| crystal | system | functional | remark | avg. phonon-defect scattering rate (ΔM only, f = 2 THz) [ns⁻¹] | avg. phonon-defect scattering rate (ΔM only, f = 3 THz) [ns⁻¹] | avg. phonon-defect scattering rate (ΔM only, f = 4 THz) [ns⁻¹] | avg. phonon-defect scattering rate (ΔM only, f = 6 THz) [ns⁻¹] | avg. phonon-defect scattering rate (ΔM only, f = 8 THz) [ns⁻¹] | avg. phonon-defect scattering rate (ΔM only, f = 12 THz) [ns⁻¹] |
|---|---|---|---|---|---|---|---|---|---|
| zinc-blende SiC | Y_C center, charge +3, Y relaxed off the site, no free-carrier scattering, 1e20 defects/cm³ | r2SCAN + T-matrix and Boltzmann transport | this method missed its lab check on dopants that give free carriers | 0.59 | 4.2 | 23 | 330 | 100 | 66 |